PBEsol predicts that ScInN2 [P2/m] has a calculated bandgap energy of 1.53 eV.
HSE06 gives KMgPCl6 [P312] a calculated bandgap energy of 4.10 eV.
WC gives La2O3 [R-3] a calculated bandgap energy of 3.56 eV. When La2O3 (P-3m1) is measured, the band gap is 6.0 eV (indirect, approximate).
PBEsol predicts that tetragonal Ru3Pt2Ni [P4/mmm] (+1.5% (100) biaxial strain, out-of-plane dimension fixed) has a calculated bandgap energy of 0.00 eV.
HSE06 predicts that TiNbWAg [Pmmm] (on the lattice of TiNbWRu) has a calculated bandgap energy of 0.00 eV.
optB86b-vdW predicts that Ge2GaSbSe5 [R3m] has a calculated bandgap energy of 0.00 eV.
HSE06 gives cubic NaCaIrH6 [F-43m] a calculated bandgap energy of 4.81 eV.
M05 predicts that orthorhombic ZrGeSiN4 [Imma] has a calculated bandgap energy of 2.44 eV.
LDA gives orthorhombic Cs2VI3F [Immm] (uniaxial strain ∥ [010]: +3%, transverse dimensions constant) a calculated bandgap energy of 0.00 eV.
r²SCAN predicts that orthorhombic CsBi2F7 [Cmmm] (external pressure of 2.5 GPa) has a calculated bandgap energy of 4.21 eV.
LDA gives hexagonal Sc5C3N [P6_3mc] (remark: doubtful: the gap is so narrow that the bands may be crossed or inverted) a calculated bandgap energy of 0.02 eV.
HSE06 predicts that La2Rh3Ge [R-3m] (on the lattice of Y2Rh3Ge) has a calculated bandgap energy of 0.00 eV.
PBEsol gives orthorhombic InAsO4 [Cmcm] (lattice parameters set to InVO4 values) a calculated bandgap energy of 1.29 eV.
PBEsol gives tetragonal DyYV2O8 [I-4m2] a calculated bandgap energy of 0.00 eV.
DD-PBE0+SOC gives monoclinic HSbS2 [C2/m] (biaxially strained by +2.4% in the (010) plane) a calculated bandgap energy of 2.01 eV.
GW (G0W0 from r²SCAN) gives ferroelectric orthorhombic HfO2 (uniaxial strain ε = -1.5% along [001]) a calculated bandgap energy of 6.25 eV. In experiments on HfO2 (phase not stated), the band gap is 6.0 eV (gate dielectric).
HSE06 predicts that orthorhombic CsK3Cl4 [Cmmm] (biaxially strained by +1.5% in the (010) plane) has a calculated bandgap energy of 6.12 eV.
BLYP predicts that monoclinic Ca2Cd3ZnO6 [C2] has a calculated bandgap energy of 1.21 eV.
DSH gives monoclinic Li2SnGeSe4 [Cm] a calculated bandgap energy of 2.41 eV.
HISS gives cubic In4SbP3 [Pm-3m] (lattice parameters set to In4SbAs3 values) a calculated bandgap energy of 0.00 eV.
r²SCAN+SOC gives rhombohedral SrNiCuZn [R3m] a calculated bandgap energy of 0.00 eV.
HSEsol predicts that tetragonal CaRhGeSi2 [I4mm] has a calculated bandgap energy of 0.00 eV.
DD-RSH-CAM+SOC gives trigonal MgGa2SnO6 [P-3m1] a calculated bandgap energy of 3.48 eV.
HSE06 gives orthorhombic Ga3PAsSb [Imm2] a calculated bandgap energy of 1.11 eV.
LDA predicts that Ti3Ru4Cu [Pmmm] has a calculated bandgap energy of 0.00 eV.
AM05 gives ScV3Ru4 [P4/mmm] a calculated bandgap energy of 0.00 eV.
OFR2 gives tetragonal TiZnBi [I4/mmm] (applied [110]–[001] shear of +1.8%) a calculated bandgap energy of 0.00 eV.
PBEsol gives orthorhombic Mg2PdO4 [Cmmm] a calculated bandgap energy of 1.60 eV.
HSE06@PBE predicts that rock salt NaBr [Fm-3m] (uniaxial strain ε = +1% along [110]) has a calculated bandgap energy of 5.26 eV. Experimentally, unstrained NaBr (NaCl structure, Fm-3m) has a band gap of 7.5 eV (approximate value).
r²SCAN predicts that rhombohedral SrIn2SnO6 [R3] has a calculated bandgap energy of 2.06 eV.
HSE12 gives tetragonal Ti2AlCu [P4/mmm] (lattice parameters set to Ti2AlAg values) a calculated bandgap energy of 0.00 eV.
r²SCAN+SOC predicts that NbHfAl [Imma] has a calculated bandgap energy of 0.00 eV.